DFT results

When trigonal MoNbSe2S2 in P3m1, trigonal (4/4 superlattice) is calculated with optB88-vdW (remark: doubtful: it includes the strain energy of another functional's geometry), the formation energy is -0.93 eV per atom.